r2SCAN run on MnCo₂Ga₄ (R3̄m) finished: net spin moment = 0.00 Bohr magnetons per atom
r2SCAN run on (112) MnCo₅Ga₆ surface (Immm) finished: work function Φ = 4.39 eV